{"compound": "Lu2HfIr3Co3In3", "space_group": "Imm2", "method": "PET-OMat-S (machine-learned potential)", "remark": "not the ground state", "transverse acoustic velocity v_T in polycrystalline form [km s⁻¹]": 2.089, "Debye temperature derived from elastic moduli [K]": 271.6}
{"compound": "AgScBaSe3", "space_group": "Cmcm", "method": "PBEsol", "transverse acoustic velocity v_T in polycrystalline form [km s⁻¹]": 2.182, "Debye temperature derived from elastic moduli [K]": 249.3}
{"compound": "Bi2Zn2MgCaN6", "space_group": "P1", "method": "PET-OMAD-S (machine-learned potential)", "transverse acoustic velocity v_T in polycrystalline form [km s⁻¹]": 2.510, "Debye temperature derived from elastic moduli [K]": 341.2}
{"compound": "ordered SrTe0.2S0.6Se0.2", "space_group": "Cm", "method": "SevenNet-0 (machine-learned potential)", "transverse acoustic velocity v_T in polycrystalline form [km s⁻¹]": 2.354, "Debye temperature derived from elastic moduli [K]": 249.4}
{"compound": "ordered LaSb0.25As0.75", "space_group": "Pm-3m", "method": "PBEsol", "transverse acoustic velocity v_T in polycrystalline form [km s⁻¹]": 2.473, "Debye temperature derived from elastic moduli [K]": 263.9}
{"compound": "ordered AlP0.125As0.625Sb0.25", "space_group": "R3m", "method": "PBEsol", "transverse acoustic velocity v_T in polycrystalline form [km s⁻¹]": 3.131, "Debye temperature derived from elastic moduli [K]": 359.6}
{"compound": "HfSn2SiO8", "space_group": "C2/m", "method": "PBEsol", "transverse acoustic velocity v_T in polycrystalline form [km s⁻¹]": 3.859, "Debye temperature derived from elastic moduli [K]": 575.1}
{"compound": "TaNbAsP", "space_group": "Cm", "method": "PBEsol", "transverse acoustic velocity v_T in polycrystalline form [km s⁻¹]": 3.321, "Debye temperature derived from elastic moduli [K]": 433.9}
{"compound": "Ir3Zn", "space_group": "Cmmm", "method": "HSE06", "transverse acoustic velocity v_T in polycrystalline form [km s⁻¹]": 2.691, "Debye temperature derived from elastic moduli [K]": 372.1}
{"compound": "Ni5AuPd2", "space_group": "Cmmm", "method": "EAM (force field)", "transverse acoustic velocity v_T in polycrystalline form [km s⁻¹]": 1.990, "Debye temperature derived from elastic moduli [K]": 284.6}
{"compound": "ZnBe2SSe2", "space_group": "Cmc2_1", "method": "PBEsol", "transverse acoustic velocity v_T in polycrystalline form [km s⁻¹]": 3.270, "Debye temperature derived from elastic moduli [K]": 416.3}
{"compound": "ordered Mo0.5W0.5Co3", "space_group": "Cmmm", "method": "PET-OMat-S (machine-learned potential)", "transverse acoustic velocity v_T in polycrystalline form [km s⁻¹]": 3.244, "Debye temperature derived from elastic moduli [K]": 474.1}
{"compound": "MgRuIn", "space_group": "Pmmm", "method": "HISS", "transverse acoustic velocity v_T in polycrystalline form [km s⁻¹]": 2.679, "Debye temperature derived from elastic moduli [K]": 328.4}
{"compound": "Ag2H6N2IBr", "space_group": "Pm", "method": "PET-MAD-S 1.6 (machine-learned potential)", "transverse acoustic velocity v_T in polycrystalline form [km s⁻¹]": 1.075, "Debye temperature derived from elastic moduli [K]": 143.5}
{"compound": "La2PdSn", "space_group": "P4/mmm", "method": "PBEsol", "transverse acoustic velocity v_T in polycrystalline form [km s⁻¹]": 1.544, "Debye temperature derived from elastic moduli [K]": 174.7}
{"compound": "InGa2Al3As4BiSb", "space_group": "Cm", "method": "PBEsol", "transverse acoustic velocity v_T in polycrystalline form [km s⁻¹]": 2.447, "Debye temperature derived from elastic moduli [K]": 274.0}